DFT results

Q: What does r2SCAN with HSE06 band edges give for Ti-site Ag in tetragonal barium metatitanate (best-case growth conditions for incorporation, μ_Ag = 0 eV and μ_Ti = -8.88 eV with the elemental standard states as zero) (remark: the perfect host is probably unstable at 0 K; not checked against measurements)?
A: The formation energy with Fermi level at valence band top (charge +1) is 1.86 eV, the formation energy with Fermi level at valence band top (charge 0) is 2.53 eV, the formation energy with Fermi level at valence band top (charge -1) is 3.39 eV, the formation energy with Fermi level at valence band top (charge -2) is 4.71 eV, the formation energy with Fermi level at valence band top (charge -3) is 6.68 eV and the formation energy with Fermi level in mid gap is 1.40 eV.

Task: estimate the r2SCAN+rVV10 with HSE06 band edges result for Zn-site Au in ZnMgSe2 (P-4m2) (ordered alloy, at the chemical-potential limit that minimizes the defect formation energy, μ_Au = 0 eV and μ_Zn = -1.48 eV referenced to the elements) (remark: not checked against measurements).
Answer: formation energy with Fermi level at valence band top (charge +1) 0.87 eV, formation energy with Fermi level at valence band top (charge 0) 1.29 eV, formation energy with Fermi level at valence band top (charge -1) 2.42 eV and formation energy with Fermi level in mid gap 0.95 eV

Q: What does r2SCAN+rVV10 with HSE06 band edges give for a Mn interstitial in In4AsP3 (P-43m) (atomically ordered alloy, growth limit most favourable to defect formation, manganese chemical potential of -0.64 eV measured from the element) (remark: a lower state may be missing; not checked against measurements)?
A: The formation energy with Fermi level at valence band top (charge +2) is -0.09 eV and the formation energy with Fermi level in mid gap is 1.06 eV.

Task: estimate the r2SCAN with HSE06 band edges result for La-site Co in A-type lanthanum sesquioxide (best-case growth conditions for incorporation, μ_Co = -2.03 eV and μ_La = -7.53 eV with the elemental standard states as zero) (remark: not checked against measurements).
Answer: formation energy with Fermi level at valence band top (charge -2) 7.86 eV, formation energy with Fermi level at valence band top (charge -3) 12.68 eV and formation energy with Fermi level in mid gap 1.35 eV